compound  system  functional  remark  result
uncovered W(100) substrate  one impact of a neutral 15 eV He atom, incident along the normal, on a line that passes 0.70 Å from W at the top and 1.57 Å from W 1.5 Å below the top, slab at 0 K, at the moment of the greatest force on the projectile  r2SCAN  not checked against measurements; one trajectory, not a mean  potential energy referenced to the undisturbed surface and a distant projectile 10.08 eV
the aqueous cleavage of the Ge-H bond of GeH(SiH3)(OH)-H (a cluster model of SiGe) by water  3 further explicit waters, in pure water, direct path with no adduct  B3LYP-D4/C-PCM  this method missed its lab check; ωB97M-V's barriers for Ge and SiGe are far above those from measured etch rates  G(top) − G(bottom) at 25 °C for the two points that set the ωB97M-V barrier 160.3 kJ/mol
HfO<sub>2</sub>:Sn (polar orthorhombic, Pca2_1) with Sn on 6.25% of cation sites and 1.56% of O sites vacant, the vacancies uncompensated  zero pressure, single Hf<sub>30</sub>Sn<sub>2</sub>O<sub>63</sub> SQS realization, uniform (no nucleation or domain walls) switching via Pbcm with through-plane O displacement past the cations  r2SCAN+rVV10  -  average anion displacement relative to the cations 0.688 Å; effective anion charge averaged over the switching path -2.08 e
reaction Ti(NH2)(Cp)* → TiCp(NH)* + H* on N/Ti-terminated TiN(100)  -  optB88-vdW//rev-vdW-DF2  this method puts whole depositions too far uphill  ΔE<sub>rxn</sub> (species adsorbed separately) 0.54 eV
the reaction CH3CCHCCH* + O* → CH2CCHCCH* + OH* on Mo(321)  -  RPBE//rev-vdW-DF2  not checked against measurements  ΔE<sub>rxn</sub> (species adsorbed separately) 0.54 eV
S adsorbed on Co/Si-terminated CoSi(100)  S areal density 1.3 nm⁻², minimum-energy site  BEEF-vdW on rescaled rev-vdW-DF2 geometries  the same calculation in rev-vdW-DF2 missed its lab check on pure metals; the clean slab may be magnetic  ΔE_S = E(S*) − E(*) − [E(H<sub>2</sub>S, gas) − E(H<sub>2</sub>, gas)] -1.28 eV
anatase cell of 8 TiO<sub>2</sub> units with 1 of its titanium atoms replaced by zirconium  unstressed P-42m structure, a ≤ b in the ideal anatase setting  PBEsol  not checked against measurements  a-axis length 3.796 Å; unit-cell dimension b 3.796 Å; unit-cell edge length c 9.721 Å; V<sub>f</sub>.u. 35.01 Å³
argon–tantalum neutral-atom pair in isolation  lowest-energy state found, ratio of the interatomic potential to the unscreened nuclear repulsion  scalar-relativistic r2SCAN  not checked against measurements  V(r)/[Z₁Z₂e²/(4πε₀r)] at a separation of 0.3 Å 0.121; V(r)/[Z₁Z₂e²/(4πε₀r)] at a separation of 0.35 Å 0.0942; V(r)/[Z₁Z₂e²/(4πε₀r)] at a separation of 0.4 Å 0.0743; V(r)/[Z₁Z₂e²/(4πε₀r)] at a separation of 0.45 Å 0.0587; V(r)/[Z₁Z₂e²/(4πε₀r)] at a separation of 0.5 Å 0.0467; V(r)/[Z₁Z₂e²/(4πε₀r)] at a separation of 0.6 Å 0.0308
aqueous [Mn(C3H2O4)(H2O)4]  octahedral, sextet, ligand bound by 2 carboxyl O; ligand, in any protonation state: malonate  B3LYP-D4/C-PCM with 12 explicit outer waters  -  ⟨r(Mn–O_carboxyl)⟩ 2.183 Å; average manganese–water bond length 2.235 Å; number of solute–outer water hydrogen bonds with the solute as donor 7; number of H-bonds accepted from outer-shell waters 8
bcc Mo(110) / W-terminated W5Si3-type W5Si3(110) junction  lower crystal first, 18:4 ratio of surface cells, max. strain 2.3%, 7° between close-packed directions of adjacent crystals  LAK + Landauer transport  the same calculation in r2SCAN missed its lab check on sharp joins of pure metals; an idealized interface; may not be converged  resistance-area product 2.80 fΩ m²; mean electron reflectance for upward incidence from the lower Mo 78.2 %; mean electron reflection probability for incidence from the upper W<sub>5</sub>Si<sub>3</sub> 52.3 %; specific Landauer conductance (per unit area) 0.2332 ×10¹⁵ S/m²
wurtzite-structure Al<sub>0.67</sub>Sc<sub>0.33</sub>N with 16.7% of its cation sites occupied by La  film orientation (0001), -2% biaxial strain, single quasi-random Al<sub>24</sub>Sc<sub>16</sub>La<sub>8</sub>N<sub>48</sub> supercell, mono-domain  r2SCAN+rVV10  not checked against measurements  33 component of the piezoelectric stress tensor e 1.65 C/m2; 31 component of the piezoelectric stress tensor e -0.82 C/m2; 15 component of the piezoelectric stress tensor e -0.68 C/m2; thin-film piezoelectric stress constant e31,f (clamped) -1.69 C/m2
third intermediate in the aqueous cleavage of the Si-Si bond of SiH2(SiH3)-SiH3 (a cluster model of silicon) by water (helped by ethylenediamine)  3 further explicit waters, etchant at 1 mol/L, associative path; at this point: with the bond broken and a new group on the center  B3LYP-D4/C-PCM  -  Si–Si distance to the leaving group 6.218 Å; internuclear separation R(Si–O) of the new bond 1.620 Å; new bond–leaving group bond angle 14 deg
gaseous Al(N(CH3)2)2(iPr-amd)  iPr-amd: N,N'-diisopropylacetamidinate  PBE0-D3(BJ)  -  distance from the Al centre to the nearest N ligand atom 1.795 Å; longest center-to-ligand Al-N distance 1.937 Å; q<sub>IAO</sub>(Al) of the central atom 1.16 e; Bader charge of the central Al atom 2.48 e
bare (111) face of copper  reaction RuO4 → RuO3* + O* at a full inhibitor layer of trichloro(propyl)silane (bound by Si(nPr)Cl3 → SiC3H7Cl2* + Cl*; 2.0 per nm²), less one molecule per cell,, in-plane cell area 1.48 nm²  r2SCAN+rVV10  the inhibitors move aside, over an unknown barrier  QTAIM charge of the reacting Ru atom at the transition state 1.49 e; QTAIM charge of the reacting O atom at the transition state -1.03 e
pseudomorphic V on Ru(0001)  -  r2SCAN+rVV10  this method missed its lab check on wetting  per-atom energy of deposited monolayer 1 relative to the unstrained bulk metal (negative if the film wets the substrate) -0.01 eV; per-atom energy of added monolayer 2 with the unstrained bulk metal as zero -0.10 eV; per-atom energy of added monolayer 3 with the unstrained bulk metal as zero 0.08 eV; Δγ = (E<sub>ML</sub>/sub − E<sub>sub</sub> − N E<sub>bulk</sub>)/A -0.02 J/m²; binding energy per atom of the first monolayer relative to free atoms (positive = bound) 4.92 eV; ΔE<sub>bury</sub> per atom (first ML beneath one substrate layer) -0.50 eV
clean NiSi(010) (Pnma setting, b the shortest axis)  Cl atom (in Cl2Sn; bonded to Sn, and to 2 Ni of the surface) of reacted SnCl4 (split into Cl2Sn (on Ni and Si) and 2 × Cl (on Si)), coverage 0.89 × 10¹⁴ cm⁻²  r2SCAN on r2SCAN+rVV10 geometries  the thin slab distorts; the surface is metastable, as it has a lower form; other products may be lower  ground-state QTAIM charge of Cl -0.60 e; Bader charge of Cl with the core hole (hole charge included) -0.04 e; adsorbate Bader electron gain in the core-hole state (overstates charge transfer) 0.58